First-principles data

HSE06 with spin-orbit coupling predicts that lautite (CuAsS) (#62) has an excess of the least direct gap over the band gap by HSE06 with spin-orbit coupling of 0.36 eV and a narrowing of HSE06's band gap by spin-orbit coupling of 0.01 eV.
HSE06 with spin-orbit coupling gives SbOI (P4/nmm) an excess of the least direct gap over the band gap by HSE06 with spin-orbit coupling of 0.13 eV and a narrowing of HSE06's band gap by spin-orbit coupling of 0.16 eV.
HSE06 with spin-orbit coupling predicts that KP7 (P21/m) has an excess of the least direct gap over the band gap by HSE06 with spin-orbit coupling of 0.27 eV and a narrowing of HSE06's band gap by spin-orbit coupling of 0.00 eV.
HSE06 with spin-orbit coupling predicts that PtSi<sub>2</sub>As<sub>2</sub> (#59) has an excess of the least direct gap over the band gap by HSE06 with spin-orbit coupling of 0.49 eV and a narrowing of HSE06's band gap by spin-orbit coupling of 0.06 eV.
HSE06 with spin-orbit coupling predicts that CaAl2Si2-type BaCd<sub>2</sub>As<sub>2</sub> has an excess of the least direct gap over the band gap by HSE06 with spin-orbit coupling of 0.00 eV and a narrowing of HSE06's band gap by spin-orbit coupling of 0.11 eV.
HSE06 with spin-orbit coupling gives LiCaSb (Pnma) an excess of the least direct gap over the band gap by HSE06 with spin-orbit coupling of 0.00 eV and a narrowing of HSE06's band gap by spin-orbit coupling of 0.17 eV.
HSE06 with spin-orbit coupling predicts that silver tetraiodozincate (#82) has an excess of the least direct gap over the band gap by HSE06 with spin-orbit coupling of 0.00 eV and a narrowing of HSE06's band gap by spin-orbit coupling of 0.32 eV.
HSE06 with spin-orbit coupling predicts that Fr<sub>2</sub>NaYF<sub>6</sub> (#225) has an excess of the least direct gap over the band gap by HSE06 with spin-orbit coupling of 0.00 eV and a narrowing of HSE06's band gap by spin-orbit coupling of 0.48 eV.
HSE06 with spin-orbit coupling gives CsAuF6 (R-3) an excess of the least direct gap over the band gap by HSE06 with spin-orbit coupling of 0.10 eV and a narrowing of HSE06's band gap by spin-orbit coupling of 0.13 eV.
HSE06 with spin-orbit coupling gives RbAuP (#64) an excess of the least direct gap over the band gap by HSE06 with spin-orbit coupling of 0.59 eV and a narrowing of HSE06's band gap by spin-orbit coupling of 0.04 eV.
HSE06 with spin-orbit coupling predicts that KSnAs (#186) has an excess of the least direct gap over the band gap by HSE06 with spin-orbit coupling of 0.04 eV and a narrowing of HSE06's band gap by spin-orbit coupling of 0.06 eV.
HSE06 with spin-orbit coupling gives TlAsTe<sub>2</sub> (#13) an excess of the least direct gap over the band gap by HSE06 with spin-orbit coupling of 0.28 eV and a narrowing of HSE06's band gap by spin-orbit coupling of 0.16 eV.
HSE06 with spin-orbit coupling gives rubidium monoxide (#164) an excess of the least direct gap over the band gap by HSE06 with spin-orbit coupling of 0.36 eV and a narrowing of HSE06's band gap by spin-orbit coupling of 0.00 eV.
HSE06 with spin-orbit coupling predicts that TlCuS (#129) has an excess of the least direct gap over the band gap by HSE06 with spin-orbit coupling of 0.60 eV and a narrowing of HSE06's band gap by spin-orbit coupling of 0.13 eV.
HSE06 with spin-orbit coupling predicts that FrLaO<sub>2</sub> (#194) has an excess of the least direct gap over the band gap by HSE06 with spin-orbit coupling of 0.00 eV and a narrowing of HSE06's band gap by spin-orbit coupling of 0.10 eV.
HSE06 with spin-orbit coupling gives MoPoTe (Pnma) an excess of the least direct gap over the band gap by HSE06 with spin-orbit coupling of 0.00 eV and a narrowing of HSE06's band gap by spin-orbit coupling of 0.21 eV.
HSE06 with spin-orbit coupling predicts that PdGeS (#146) has an excess of the least direct gap over the band gap by HSE06 with spin-orbit coupling of 0.48 eV and a narrowing of HSE06's band gap by spin-orbit coupling of 0.02 eV.